DFT results

At the r2SCAN+rVV10 level, tricarbonyl(1,3-cyclohexadiene)ruthenium adsorbed on a full inhibitor layer of trimethoxy(propyl)silane (bound by Si(nPr)(OMe)3 → SiC6H15O3* + ½ H2; 1.9 per nm²) on clean Ru(0001) (1.57 nm² supercell) (remark: it binds more strongly between the inhibitors) shows a shortest H···H distance between the molecule and an inhibitor of 2.18 Å, a precursor Ru height above the top non-hydrogen atom of the undisturbed layer of 1.7 Å and a net molecular charge in the adsorbed state (Bader partitioning) of -0.01 e.

At the r2SCAN+rVV10 level, tetrakis(tert-butoxo)hafnium adsorbed on a full inhibitor layer of acetylacetone (enol) (bound by Hacac → C5H7O2* + ½ H2; 2.7 per nm²) on clean W(110) (1.48 nm² supercell) shows a shortest H···H distance between the molecule and an inhibitor of 2.24 Å, a precursor Hf height above the top non-hydrogen atom of the undisturbed layer of 3.7 Å and a net molecular charge in the adsorbed state (Bader partitioning) of 0.01 e.

At the r2SCAN+rVV10 level, tricarbonyl(2,3-dimethylbutadiene)ruthenium adsorbed on a full inhibitor layer of butylphosphonic acid (bound by BuPO3H2 → PC4H10O3* + ½ H2; 5.6 per nm²), less one molecule per cell, on bare TiN(100) (1.78 nm² cell) (remark: its electronic state is in doubt) shows a shortest H···H distance between the molecule and an inhibitor of 2.17 Å, a precursor Ru height above the top non-hydrogen atom of the undisturbed layer of 1.8 Å and a net molecular charge in the adsorbed state (Bader partitioning) of -0.01 e.